{"formula": "uncovered (0001) face of cobalt", "case": "O atom (bonded to C; one of 3 alike) of intact adsorbed Mo(CO)6, adsorption density 1.19 nm⁻²", "xc": "RPBE ΔSCF on r²SCAN+rVV10 geometries", "remark": "not checked against measurements; at best metastable, as a reacted form is lower; a charge-transfer final state, so the main line may lie higher", "shift in oxygen 1s binding energy, referred to the vacuum level by adding the adsorbate-free surface's work function, from that of oxygen bonded to carbon in molybdenum hexacarbonyl vapor [eV]": -2.42}
{"formula": "non-crystalline In-Ga oxide of metal composition In:Ga = 1:5", "case": "O atom (neighbours Ga at 1.84 Å (which has 5 O), Ga at 1.88 Å (5 O), Ga at 1.95 Å (4 O); 2.47 Å from the defect) at an O vacancy holding one H (charge -1; as H on metal; the missing O was bonded to 3 Ga; nearest metals Ga at 2.1 Å, Ga at 2.2 Å, Ga at 2.3 Å, Ga at 3.1 Å and Ga at 3.7 Å)", "xc": "r²SCAN ΔSCF", "remark": "not checked against measurements; a learned potential made the glass; metals trap two of the electrons, and in HSE06 such forms are almost never as stable as charge +1; includes a lasting rearrangement of the glass; without the cell's charged background, about 0.2 eV higher per unit of positive charge", "core-electron binding energy shift ΔCEBE of O 1s from the O mean in the defect-free film [eV]": -0.04}